r²SCAN+rVV10 gives a monoclinic KSbS2(010) slab (space group P21/c) a surface energy σ of 0.29 J/m².
DFT (r2SCAN) predicts that a cubic Ru2Cd2O7(211) slab (space group Fd-3m) has a surface energy σ of 1.42 J/m².
r²SCAN+rVV10 gives the (110) surface of Pb3GeS4 (space group Pmn21) a surface energy σ of 0.37 J/m².
DFT (r2SCAN) predicts that the (101) surface of Pb2PtO6 (space group Pnnm) has a surface energy σ of 0.72 J/m².
DFT (r2SCAN) predicts that a tetragonal NbNa2RbO4(101) slab (space group I-42m) has a surface energy σ of 0.47 J/m².
DFT (r2SCAN) predicts that the (010) surface of Li2CuO2 (space group Immm) has a surface energy σ of 0.72 J/m².
DFT (r2SCAN) predicts that the (111) surface of Ca6Sn2NF (space group Fm-3m) (remark: may be polar) has a surface energy σ of 0.80 J/m².
DFT (r2SCAN) gives an orthorhombic CoNbAs(210) slab (space group Pnma) a surface energy σ of 1.60 J/m².
DFT (r2SCAN) predicts that a NaCl-type InAs(311) slab has a surface energy σ of 0.47 J/m². In the lab, InAs (F-43m) shows a surface energy of 0.43 J/m² (single crystal, (110) face, indentation).
DFT (r2SCAN) predicts that a cubic Hg2GdCa(211) slab (space group Fm-3m) has a surface energy σ of 0.91 J/m².
DFT (r2SCAN) predicts that a hexagonal GaCdSm(11-21) slab (space group P-62m) has a surface energy σ of 1.13 J/m².
DFT (r2SCAN) predicts that a pyrite-type RhTe2(210) slab has a surface energy σ of 0.55 J/m².